Simulation summary

| formula | symmetry | system | method | remark | surface energy [J/m²] |
|---|---|---|---|---|---|
| Y2SiSe | I41/amd | (001) surface, 8.6 Å film | PBEsol | - | 0.79 |
| Mo4Ta5 | I4/mmm | (100) surface plane, 19.3 Å film | PET-OMat-S (machine-learned potential) | - | 3.26 |
| TlRbS | C2/m | (110) surface plane, 12.6 Å film | LDA | doubtful: it includes the strain energy of another functional's geometry | 0.32 |
| Ag2BaTe2 | Pnma | (010) surface plane, 9.2 Å film | PBEsol | - | 0.44 |
| HgBa2AsSb | P2_1/m | (010) surface plane, 9.4 Å film | MACE-MPA-0+D3(BJ) (machine-learned potential) | - | 0.75 |
| Zn2HgS2Se | P3m1 | (11-20) surface plane, 7.9 Å film | HSE06 | - | 0.28 |
| NiCoIn2Sb2 | R3m | (11-20) surface plane, 6.5 Å film | vdW-DF-C09 | doubtful: it includes the strain energy of another functional's geometry | 1.09 |
| Y3Ni2Zn | P4/mmm | (101) surface, 6.5 Å film | PBEsol | - | 1.55 |
| TiGe2 | P6_222 | (11-20) surface plane, 10.6 Å film | r2SCAN | - | 1.48 |
| Mn2CrSi | Fm-3m | (110) surface plane, 9.8 Å film | PBEsol | doubtful | 2.93 |
| SrNi2Si2N | I4/mmm | (100) surface, 9.5 Å film | PBEsol | - | 1.59 |
| Ba5Ag | P4/mmm | (110) surface, 11.7 Å film | r2SCAN | - | 0.33 |